First-principles data

| Crystal | Space group | Functional | Calculated absorption onset energy minus bandgap [eV] | Direct-transition absorption onset at α = 10 × 10⁴ cm⁻¹ [eV] | Linear absorption coefficient (direct transitions, 589 nm) [per μm] | Ideal PCE at 0.5 μm absorber thickness (direct transitions only) [%] |
|---|---|---|---|---|---|---|
| Be2P4SiSn | I-4 | r2SCAN shifted to the HSE06 gap | 0.65 | 3.33 | 0.51 | 12.7 |